first transition state in the aqueous cleavage of the As-O bond of As(OH)2-OAs(OH)2 (a cluster model of the native oxide of a III-V compound of As) by acid hydrolysis with H3O⁺, 3 further explicit waters, etchant at 1 mol/L, associative path; at this point: As-O forms / B3LYP-D4/C-PCM / As(central)–O(leaving) bond length 1.957 Å / imaginary frequency magnitude 86 cm⁻¹ / bond-forming As–O distance 3.080 Å / forming bond–leaving group bond angle 165 deg
gaseous AsOBr2, name: dibromooxoarsenic / ωB97X-D3(BJ) / As–O separation 1.624 Å / central atom–ligand distance d(As–Br) 2.312 Å / ∠Br–As–Br 103 deg / Br-As-O bond angle (min.) 111 deg / widest Br–As–O angle 112 deg
gaseous AsOBr3⁻, doublet, anion of: tribromooxoarsenic / ωB97X-D3(BJ) / As–O separation 1.613 Å / central atom–ligand distance d(As–Br) 2.502 Å / smallest Br–As–Br bond angle 110 deg / largest Br–As–Br bond angle 111 deg / ∠Br–As–O 109 deg
intermediate in the aqueous cleavage of the As-O bond of As(OH)2-OAs(OH)2 (a cluster model of the native oxide of a III-V compound of As) by water, 3 further explicit waters, in pure water, associative path; at this point: adduct / B3LYP-D4/C-PCM / As(central)–O(leaving) bond length 2.343 Å
gaseous AsO⁺, singlet, cation of: arsenic monoxide / ωB97X-D3(BJ) / As–O separation 1.553 Å
intermediate in the aqueous cleavage of the As-O bond of As(OH)2-OAs(OH)2 (a cluster model of the native oxide of a III-V compound of As) by acid hydrolysis with H3O⁺, 3 further explicit waters, etchant at 1 mol/L, associative path; at this point: adduct / B3LYP-D4/C-PCM / As(central)–O(leaving) bond length 2.230 Å
gaseous AsO2I, name: iododioxoarsenic / ωB97X-D3(BJ) / central atom–ligand distance d(As–O) 1.600 Å / As–I separation 2.452 Å / ∠I–As–O 114 deg / ∠O–As–O 133 deg
gaseous AsOI, name: iodooxoarsenic / ωB97X-D3(BJ) / As–O separation 1.602 Å / As–I separation 2.533 Å / ∠I–As–O 107 deg